Calculated properties

single Cu adatom on C2/m CuAl(20-1) with mixed Al/Cu termination, lowest-energy surface rearrangement found without enlarging the surface cell, lattice angle β = 125°
functional: RPBE + transition-state theory with r²SCAN vibrations
remark: the same calculation in r2SCAN missed its lab check on pure metals' adatoms; this form of the face wouldn't be stable in equilibrium
log10 D of the defect itself, not weighted by its concentration, in cm²/s at 300 °C across [0-10]: -10.5
decimal logarithm of the thickness-weighted surface mass diffusivity δD in cm³/s at 100 °C, across [0-10], in the stoichiometric crystal: -29.7
decimal logarithm of the thickness-weighted surface mass diffusivity δD in cm³/s at 300 °C, across [0-10], in the stoichiometric crystal: -22.2
decimal logarithm of the thickness-weighted surface mass diffusivity δD in cm³/s at 400 °C, across [0-10], in the stoichiometric crystal: -20.1

V_Al on the Al/Zr-terminated (001) surface of CrB-type ZrAl, ideal bulk termination
functional: r²SCAN + transition-state theory with r²SCAN vibrations
remark: this method missed its lab check on pure metals' adatoms; may include the magnetism of the slab's underside; this ideal face wouldn't be stable in equilibrium
lg D_defect (D in cm²/s, 300 °C, along [100]): -10.2
lg(δD) for surface mass transport parallel to [100], δD in cm³/s, T = 100 °C, stoichiometric crystal: -31.9
lg(δD) for surface mass transport parallel to [100], δD in cm³/s, T = 300 °C, stoichiometric crystal: -24.4
lg(δD) for surface mass transport parallel to [100], δD in cm³/s, T = 400 °C, stoichiometric crystal: -22.3